Simulation summary

When orthorhombic RbK2LiGe2Si2 (space group Pmmn, No. 59) is calculated with HSE06, the calculated min. direct gap is 2.09 eV and the bandgap calculated with spin–orbit coupling (SOC) is 1.96 eV.